formula, symmetry, method, net spin moment [Bohr magnetons per atom]
cubic Sr3SbO, "Pm-3m, No. 221", GGA-PBE, 0.00